Calculated properties

Compound  Symmetry  Method  Result
CeCm4N5  R-3m  r²SCAN  net magnetisation 27.48 μB per formula unit; magnetization 2.00 T; spin polarization of the density of states at the Fermi level -53 %
Fr3CmSb2O6  P-3m1  r²SCAN  net magnetisation 0.00 μB per formula unit
LiCm(CN2)2  P21/m  r²SCAN  net magnetisation 0.00 μB per formula unit
Ag3CmS3  R-3  r²SCAN  net magnetisation 0.00 μB per formula unit
CeCm4O10  I4/mmm  r²SCAN  net magnetisation 24 μB per formula unit; magnetization 1.40 T; spin polarization of the density of states at the Fermi level 100 %
RbCmS4  P4/nbm  r2SCAN+rVV10  net magnetisation 0.00 μB per formula unit
Cm(OH)3  P63/m  r²SCAN  net magnetisation 0.00 μB per formula unit
Cm2SiAt2  P-3m1  r2SCAN+rVV10  net magnetisation 14 μB per formula unit; magnetization 0.93 T; spin polarization of the density of states at the Fermi level 100 %